{"compound": "SiO2(0001) (α-quartz) bearing 9.7 F nm⁻²", "system": "etch step (*O)2SiF2 + CF3(g) → (*O)SiF2(CF3) + *O• (CF3• breaking the Si-O back bond, from the Si side), simulation cell with a 1.44 nm² cross-section parallel to the surface", "method": "ωB97M-V//r²SCAN+rVV10", "remark": "not checked against measurements", "energy of adsorption before the reaction step (negative if bound) [eV]": -0.16, "reaction energy from the separated reactants to the product [eV]": 2.41}